Calculated properties

- LiFeAs (P4/nmm), neutral Li interstitial, 24-atom cell: PBE (remark: doubtful) DOS within ~0.4 eV of E$_{F}$ 0.578 states/eV per atom, spin polarization near the Fermi level -16.17 %, net spin magnetic moment per cell 2.715 Bohr magnetons, maximum site-projected spin moment 1.624 Bohr magnetons